Simulation summary

HSE06 hybrid DFT run on Mn2CoZn (P4mm), (110) face, thickness t = 6.0 Å finished: electronic DOS in a window of about ±0.2 eV centered on the Fermi energy = 0.371 states/eV per atom, electron spin polarization in an energy window around E_F = -16.57 %, largest local spin magnetic moment μ_spin = 4.161 Bohr magnetons